Simulation summary

We ran PBE on MgS (P63mc) (uniaxially strained by -0.5% along [1-100]) and found that its average Poisson strain is 0.170 %. When a sheet of Ga2SeTe2 is calculated with HSEsol, the calculated energy band gap is 0.00 eV. We ran r²SCAN+rVV10 on PdNiGe (P3m1) (remark: doubtful: it includes the strain energy of another functional's geometry) and found that its formation energy per atom is -0.27 eV atom⁻¹. We ran PBE on Al4HfZrC5 (R3m) (remark: without LO-TO splitting) and found that its highest optical phonon frequency at Γ is 774 cm-1. We ran SevenNet-l3i5 (machine-learned potential) on SnGeHfSiO8 (Imm2) and found that its volume is 10.7 Å3/atom. When Ga2SbAs (Pmm2) (+1% biaxial strain in the (001) plane) is calculated with PBE, the volume is 27.1 Å3/atom. When WMo (Cmmm) (+2.4% equibiaxial strain in (100)) is calculated with LDA (remark: without LO-TO splitting), the highest optical phonon frequency at Γ is 228 cm-1. We ran LDA on SrVO2Se (P4/mmm) (keeping the SrNbO2Se lattice) and found that its mean NN distance is 2.296 Å and its ⟨dNN⟩ (V site, 4-fold coordination) is 2.022 Å. When Bi2FeAlO6 (R3) (uniaxially strained by +1% along [0001]) is calculated with PW91 (remark: doubtful), the directionally averaged hole effective mass (harmonic mean) is 4.703 m_e. When a two-dimensional crystal of BiSbSe2Te is calculated with r²SCAN+rVV10, the calculated energy band gap is 1.13 eV. We ran PBEsol on Zn3CdTe4 (P-43m) and found that its bulk modulus B0 is 48 GPa. We ran PBE on CrB-type CaSi and found that its N(E) within ~0.2 eV of EF is 0.452 states/eV per atom and its average electron speed at the Fermi level is 3.730 10⁵ m/s.